crystal	case	method	remark	result
Si₃Ge:Sb (P-4m2, [Sb] = 3.8×10²⁰ cm⁻³, 1.04% of Si sites)	ordered alloy host, neutral periodic dopants, site surrounded by 2 Si and 2 Ge, undoped r2SCAN lattice kept, Wyckoff site symmetry mm2, no SOC	HSE06 on r2SCAN geometries	not checked against measurements; another form is close in energy, and other methods may prefer it	doping-induced valence band edge shift (aligned at the host cores) -0.019 eV; spectral weight retained by the valence band edge 100 %; proportion of the VBM wavefunction residing on Sb 1.3 %; doping-induced conduction band edge shift (aligned at the host cores) -0.053 eV; retained spectral weight at the conduction band minimum (CBM) 100 %; Sb-projected weight of the conduction-band edge 1.9 %
3C-SiC (F-43m) with Cd on 3.12% of the C sites (1.5×10²¹ cm⁻³)	periodic array of neutral dopants, at the undoped r2SCAN lattice, no spin-orbit coupling	LAK on r2SCAN geometries	not checked against measurements; its carriers are neither clearly free nor bound	doping-induced valence band edge shift (aligned at the host cores) -0.253 eV; spectral weight retained by the valence band edge 83 %; proportion of the VBM wavefunction residing on Cd 1.1 %; minority-minus-majority spin splitting of the valence band maximum (VBM) 0.050 eV